Br6CsMnY (space group P312, #149)
functional: HSE06 hybrid DFT
calculated widest gap near the Fermi level: 4.773 eV
calculated gap between filled and empty levels: 4.773 eV
largest spin moment on one atom: 4.669 μB

AgF5Se (space group Cc, #9)
functional: DFT (PBEsol)
calculated widest gap near the Fermi level: 3.056 eV
calculated gap between filled and empty levels: 3.056 eV

Al2As7GaIn4 (space group Cm, #8), neutral V_As (site 4 of 7), simulation box of 42 atoms
functional: r²SCAN+D3(BJ)-ATM
remark: doubtful
calculated widest gap near the Fermi level: 0.855 eV

CN4Si2 (space group Aea2, #41), Rh_Si, doped with 25% rhodium
functional: r2SCAN meta-GGA
calculated widest gap near the Fermi level: 2.710 eV
calculated gap between filled and empty levels: 0.366 eV

Ba3SrNb2O9 (space group P-3m1), Mg substituting for Nb, 1 in 4
functional: HSE06 hybrid DFT
calculated widest gap near the Fermi level: 1.799 eV
calculated gap between filled and empty levels: 1.563 eV
net spin moment of the cell: 3 μB
largest spin moment on one atom: 0.850 μB

chalcopyrite CuGaTe2, vanadium substituting for Ga, 1 in every 10 substituted
functional: DSH
calculated widest gap near the Fermi level: 1.505 eV
calculated gap between filled and empty levels: 1.505 eV
net spin moment of the cell: 2 μB
largest spin moment on one atom: 2.155 μB
measured: undoped CuGaTe2 (chalcopyrite, I-42d): band gap 1.23 eV

ordered Si3.5Ge1.5C2 (space group R3, #146), neutral V_Si (next to 3 C), simulation box of 42 atoms
functional: AM05
calculated widest gap near the Fermi level: 0.214 eV
calculated gap between filled and empty levels: 0.214 eV

Fr2I5Tl3 (space group C2/m, #12), neutral V_Tl (5-fold site), simulation box of 30 atoms
functional: HSE06 hybrid DFT
calculated widest gap near the Fermi level: 3.534 eV
calculated gap between filled and empty levels: 0.000 eV